DFT results

With PBEsol, we obtain for the trigonal ordered Hg0.5Zn0.5Se0.5Te0.5(11-20) surface [P3m1, trigonal] (8.6 Å film) an electron affinity of 4.29 eV.